{"formula": "bixbyite In2O3", "sg": "Ia-3", "case": "Mg on In's site next to Zn on In's site, charge 0, on the In site with 6 O at 2.13 to 2.23 Å, atom: Mg with 6 O at 2.04 to 2.12 Å, part of the defect", "xc": "HSE06 ΔSCF on r2SCAN geometries", "remark": "such values missed their lab check, which had only other elements; the frozen core may make Mg's shifts 10 to 20% too large", "core-level Mg 2p binding-energy shift (relative to Mg on In's site at charge -1) [eV]": 0.40}
{"formula": "β-trisilicon tetranitride", "sg": "P63/m, No. 176", "case": "complex of a Hf atom occupying a Si lattice site and a Mg atom occupying a Si lattice site, charge 0, atom: Mg with 4 N at 1.92 to 2.13 Å, part of the defect", "xc": "HSE06 ΔSCF on r2SCAN geometries", "remark": "such values missed their lab check, which had only other elements; the frozen core may make Mg's shifts 10 to 20% too large", "core-level Mg 2p binding-energy shift (relative to Mg on Si's site at charge -2) [eV]": 1.68}
{"formula": "wurtzite GaN", "sg": "P63mc", "case": "Mg on Ga's site next to interstitial F, charge 0, atom: Mg with 1 F at 1.86 Å, 4 N at 1.98 to 2.38 Å and 2 Ga at 2.71 Å, part of the defect", "xc": "r2SCAN ΔSCF", "remark": "such values missed their lab check, which had only other elements; the frozen core may make Mg's shifts 10 to 20% too large", "core-level Mg 2p binding-energy shift (relative to Mg on Ga's site at charge -1) [eV]": 0.84, "initial-state part of the Mg 2p shift (relative to Mg on Ga's site at charge -1) [eV]": 0.82, "final-state (screening) part of the Mg 2p shift (relative to Mg on Ga's site at charge -1) [eV]": 0.02}